Calculated properties

Calculations on Th₄P₃N₂ (space group C2/m, #12) with r2SCAN yield a reflectance (450 nm) of 34 %, a reflectance (550 nm) of 34 %, a reflectance (633 nm) of 33 % and a reflectance (650 nm) of 33 %.
With r2SCAN, we obtain for Pt7Ga3 (space group C2/m) a reflectance (450 nm) of 55 %, a reflectance (550 nm) of 58 %, a reflectance (633 nm) of 57 % and a reflectance (650 nm) of 57 %.
Calculations on Mg₃IrCu (space group Cmcm, #63) with r2SCAN yield a reflectance (450 nm) of 55 %, a reflectance (550 nm) of 56 %, a reflectance (633 nm) of 64 % and a reflectance (650 nm) of 66 %.
With r2SCAN, we obtain for Y₂RhAu (space group P4/mmm, #123) a reflectance (450 nm) of 40 %, a reflectance (550 nm) of 42 %, a reflectance (633 nm) of 54 % and a reflectance (650 nm) of 56 %.
With r2SCAN, we obtain for La₄Ir₂Sn₃Ge₂ (space group C2/m, #12) a reflectance (450 nm) of 45 %, a reflectance (550 nm) of 47 %, a reflectance (633 nm) of 49 % and a reflectance (650 nm) of 49 %.
With r2SCAN, we obtain for Ba₂InSn₃ (space group Fmmm, #69) a reflectance (450 nm) of 43 %, a reflectance (550 nm) of 46 %, a reflectance (633 nm) of 47 % and a reflectance (650 nm) of 47 %.
With r2SCAN, we obtain for CaScZr2N4 (space group Imma) a reflectance (450 nm) of 25 %, a reflectance (550 nm) of 13 %, a reflectance (633 nm) of 5 % and a reflectance (650 nm) of 3 %.
With r2SCAN, we obtain for V₁₂MoRu₃ (space group P4/mmm, #123) a reflectance (450 nm) of 56 %, a reflectance (550 nm) of 62 %, a reflectance (633 nm) of 63 % and a reflectance (650 nm) of 63 %.
With r2SCAN, we obtain for YAu₈ (space group I4/mmm, #139) a reflectance (450 nm) of 39 %, a reflectance (550 nm) of 68 %, a reflectance (633 nm) of 76 % and a reflectance (650 nm) of 76 %.
Calculations on Hf₂Pd₃Cu₄ (space group C2/m, #12) with r2SCAN yield a reflectance (450 nm) of 51 %, a reflectance (550 nm) of 49 %, a reflectance (633 nm) of 48 % and a reflectance (650 nm) of 48 %.
With r²SCAN+rVV10, we obtain for In₃SnTe₄ (space group I4/mmm, #139) a reflectance (450 nm) of 58 %, a reflectance (550 nm) of 56 %, a reflectance (633 nm) of 46 % and a reflectance (650 nm) of 45 %.
With r2SCAN, we obtain for Sr₃Au₄In (space group Immm, #71) a reflectance (450 nm) of 47 %, a reflectance (550 nm) of 45 %, a reflectance (633 nm) of 52 % and a reflectance (650 nm) of 55 %.
Calculations on LaAg₂SnSe₄ (space group P2/m, #10) with r²SCAN+rVV10 yield a reflectance (450 nm) of 36 %, a reflectance (550 nm) of 27 %, a reflectance (633 nm) of 30 % and a reflectance (650 nm) of 31 %.
With r2SCAN, we obtain for Y₂VNi₉ (space group P4/mmm, #123) a reflectance (450 nm) of 61 %, a reflectance (550 nm) of 62 %, a reflectance (633 nm) of 59 % and a reflectance (650 nm) of 58 %.
With r2SCAN, we obtain for Y₂Cu₄P₅ (space group I4/mmm, #139) a reflectance (450 nm) of 36 %, a reflectance (550 nm) of 43 %, a reflectance (633 nm) of 46 % and a reflectance (650 nm) of 47 %.
Calculations on Mg₄In (space group I4/m, #87) with r2SCAN yield a reflectance (450 nm) of 88 %, a reflectance (550 nm) of 88 %, a reflectance (633 nm) of 88 % and a reflectance (650 nm) of 88 %.